DFT results

[r2SCAN+rVV10] clean Rh(111), reaction SiMe3* → SiMe2* + Me* (further dissociation; following SiMe3(NMe2) → SiMe3* + NMe2*; the grafted Si is bonded to one Rh of the surface), 0.99 nm² slab cell (remark: r2SCAN+rVV10's magnetism here may be an artefact): Bader charge of the reacting Rh atom at the transition state = -0.07 e, Bader charge of the reacting Si atom at the transition state = 2.34 e, Bader charge of the reacting C atom at the transition state = -0.62 e